Q: What does PBEsol ΔSCF on r²SCAN+rVV10 geometries give for a Co atom (bonded to 2 C, and to 4 Co of the surface) of intact adsorbed CoCp2 on clean Co(0001) surface (adsorption density 1.19 nm⁻²) (remark: its lab check passed, but had no case like this; partly dissociated, with a bond stretched by over 18%; its calibration, in a metal, may not carry over; at best metastable, as a reacted form is lower; about the mean of a spin-split line; less sure for a transition metal in a compound)?
A: The core-level Co 2p3/2 binding energy (from the Fermi level, calibrated to one measured line) is 777.71 eV.